Calculated properties

With LAK on r2SCAN geometries, we obtain for P63mc 4H-SiC with 2.78% As occupancy of the Si sublattice (1.3×10²¹ cm⁻³) (neutral dopants periodically arranged on quasi-cubic sites (4 C neighbors, symmetry 3m), undoped lattice constants from r2SCAN, SOC omitted) (remark: not checked against measurements; another form is close in energy, and other methods may prefer it) an EF − E_CBM of 0.344 eV.
Calculations on hydrogen-doped R3m InGaZnO4 with a dopant concentration of 1.4×10²¹ cm⁻³ (2.78% of the oxygen sites) (crystal with Ga and Zn in separate layers, periodic array of neutral dopants, site beside 1 Ga and 3 Zn, at the undoped r2SCAN lattice, site symmetry m, no spin-orbit coupling) with LAK on r2SCAN geometries (remark: not checked against measurements) yield an EF − E_CBM of 1.098 eV.
With TASK on r2SCAN geometries, we obtain for tungsten-doped R3m InGaZnO4 with a dopant concentration of 3.1×10²¹ cm⁻³ (25% of the indium sites) (Ga/Zn layer-ordered crystal, periodic neutral dopants, pristine r2SCAN cell, no SOC) (remark: not checked against measurements; dopant states pin the Fermi level, so the carrier count is an estimate) an EF − EC (rigid-band approximation, undoped host at the same electron concentration) of 0.358 eV and a DOS(EF) of the pristine host under equivalent rigid-band electron doping of 7e+20 per eV per cm³.
Calculations on c-Ge (Fd-3m) at a substitutional P doping level of 3.4×10²⁰ cm⁻³ (atomic fraction 0.781%) (periodically repeated neutral dopants, lattice constants fixed at the undoped r2SCAN values, no SOC, L-point conduction band edge) with TASK on r2SCAN geometries (remark: not checked against measurements) yield an EF − EC (rigid-band approximation, undoped host at the same electron concentration) of 0.275 eV and a DOS(EF) of the pristine host under equivalent rigid-band electron doping of 2e+21 per eV per cm³.
Calculations on InAs (F-43m) at a substitutional S doping level of 2.8×10²⁰ cm⁻³ (As-site dopant fraction x = 1.56%) (periodic doping, neutral charge state, lattice vectors held at pristine r2SCAN+rVV10 values, SOC off) with TASK on r2SCAN geometries (remark: not checked against measurements; the sampled k-points may miss some valleys) yield an EF − E_CBM of 1.137 eV.
With TASK on r2SCAN geometries, we obtain for GaN (space group P63mc) doped with 1.2×10²¹ cm⁻³ Se (2.78% of the N sublattice) (periodically doped with neutral impurities, r2SCAN cell parameters from before doping, excluding SOC) (remark: not checked against measurements) an EF − EC (rigid-band approximation, undoped host at the same electron concentration) of 1.325 eV and a DOS(EF) of the pristine host under equivalent rigid-band electron doping of 2e+21 per eV per cm³.
With LAK on r2SCAN geometries, we obtain for InGaZnO4 (R3m) with Zr on 6.25% of the In sites (7.7×10²⁰ cm⁻³) (crystal with Ga and Zn in separate layers, periodic array of neutral dopants, at the undoped r2SCAN lattice, no spin-orbit coupling) (remark: not checked against measurements) an EF − E_CBM of 0.948 eV.
With TASK on r2SCAN geometries, we obtain for c-Ge (Fd-3m) at a substitutional Bi doping level of 2.0×10²⁰ cm⁻³ (atomic fraction 0.463%) (periodically repeated neutral dopants, lattice constants fixed at the undoped r2SCAN values, no SOC, L-point conduction band edge) (remark: not checked against measurements) an EF − EC (rigid-band approximation, undoped host at the same electron concentration) of 0.199 eV and a DOS(EF) of the pristine host under equivalent rigid-band electron doping of 1.6e+21 per eV per cm³.
Calculations on ZnO (space group P63mc) doped with 2.6×10²¹ cm⁻³ Zr (6.25% of the Zn sublattice) (periodically doped with neutral impurities, r2SCAN cell parameters from before doping, excluding SOC) with LAK on r2SCAN geometries (remark: not checked against measurements) yield an EF − E_CBM of 2.245 eV.
With LAK on r2SCAN geometries, we obtain for F-43m 3C-SiC with 0.926% P occupancy of the Si site (4.5×10²⁰ cm⁻³) (periodically doped with neutral impurities, r2SCAN cell parameters from before doping, excluding SOC) (remark: not checked against measurements) a Fermi energy measured from the bottom of the conduction band in the dopant-free host with as many added electrons and a uniform neutralizing background of 0.296 eV.
Calculations on Ta-doped InGaZnO4 (R3m, 6.25% of Ga sites, 7.7×10²⁰ cm⁻³) (Ga/Zn layer-ordered crystal, periodic neutral dopants, pristine r2SCAN cell, no SOC) with TASK on r2SCAN geometries (remark: not checked against measurements) yield a Fermi energy measured from the bottom of the conduction band in the dopant-free host with as many added electrons and a uniform neutralizing background of 1.341 eV.
Calculations on F-43m 3C-SiC with 0.926% Bi occupancy of the Si site (4.5×10²⁰ cm⁻³) (periodically doped with neutral impurities, r2SCAN cell parameters from before doping, excluding SOC) with TASK on r2SCAN geometries (remark: not checked against measurements) yield an EF − EC (rigid-band approximation, undoped host at the same electron concentration) of 0.324 eV and a DOS(EF) of the pristine host under equivalent rigid-band electron doping of 2.2e+21 per eV per cm³.